Q: What does r2SCAN give for In substituting for Mg (14-fold site) in Ba4Mg3Ag in P4/mmm (1 in 12)?
A: The DOS near EF (about ±0.4 eV) is 0.893 states/eV per atom.